Calculated properties

At the PBEsol level, tetragonal Ga2AlPAs2 (space group I-4m2) ((001) in-plane biaxial strain of +0.8%) shows a strain energy of 0.938 meV atom⁻¹ and an average in-plane stress (tensile positive) of 0.931 GPa. According to rigid-ion Morse (force field), trigonal MgZnO2 (space group P3m1) (uniaxial [0001] strain of +3%) has a strain energy of 2.761 meV atom⁻¹ and a tension-positive uniaxial stress of 2.762 GPa. At the PBEsol level, trigonal Y2CN2O2 (space group P-3m1) ((0001) in-plane biaxial strain of -3%) shows a strain energy of 18.65 meV atom⁻¹ and an average in-plane stress (tensile positive) of -7.442 GPa. According to r2SCAN, herzenbergite (tin monosulfide) (uniaxial [010] strain of -2.25%) has a strain energy of 1.938 meV atom⁻¹ and a tension-positive uniaxial stress of -1.061 GPa. At the PET-MAD-S 1.6 (machine-learned potential) level, orthorhombic CsKPdCl4 (space group Pmmm) ((001)-plane biaxial strain: +3%, cell clamped out of plane) shows a strain energy of 5.534 meV atom⁻¹ and an average in-plane stress (tensile positive) of 0.820 GPa. At the r2SCAN+D3(BJ)-ATM level, tetragonal InGaAsP (space group P-4m2) (uniaxial [001] strain of +1.5%, laterally clamped) shows a strain energy of 1.858 meV atom⁻¹ and a tension-positive uniaxial stress of 1.647 GPa. According to PET-MAD-S 1.6 (machine-learned potential), monoclinic LaY3Pd4O10 (space group Pm) ((001)-plane biaxial strain: +2.4%, cell clamped out of plane) has a strain energy of 15.77 meV atom⁻¹ and an average in-plane stress (tensile positive) of 7.691 GPa. According to PBEsol+D3(BJ), tetragonal Ga2CS (space group I-42d) ((100)-plane biaxial strain: -3.6%, cell clamped out of plane) has a strain energy of 35.94 meV atom⁻¹ and an average in-plane stress (tensile positive) of -11.03 GPa. According to LDA, tetragonal Al3P2As (space group I-4m2) ((110) in-plane biaxial strain of +0.5%) has a strain energy of 0.392 meV atom⁻¹ and an average in-plane stress (tensile positive) of 0.609 GPa. According to PBEsol, scheelite-type calcium molybdate (space group I4_1/a) ((110) in-plane biaxial strain of +0.5%) has a strain energy of 0.260 meV atom⁻¹ and an average in-plane stress (tensile positive) of 0.652 GPa. At the vdW-DF3-opt2 level, trigonal Pb2SnSTe2 (space group P3m1) ((0001) in-plane biaxial strain of -0.8%) shows a strain energy of 0.899 meV atom⁻¹ and an average in-plane stress (tensile positive) of -0.561 GPa. At the MACE-MPA-0 (machine-learned potential) level, orthorhombic Mn2Co3Al (space group Cmmm) ((100) in-plane biaxial strain of +1.5%) shows a strain energy of 5.347 meV atom⁻¹ and an average in-plane stress (tensile positive) of 4.697 GPa.